Calculated properties

Calculations on the β-strontium disilicide (110) surface (4.7 Å thin film) with PBE+D3 (remark: doubtful: it includes the strain energy of another functional's geometry) yield a surface energy per unit area of 0.80 J/m².
With MACE-MPA-0 (machine-learned potential), we obtain for the (001) surface of rutile VO2 (space group P42/mnm) (5.6 Å film) a surface energy per unit area of 1.13 J/m².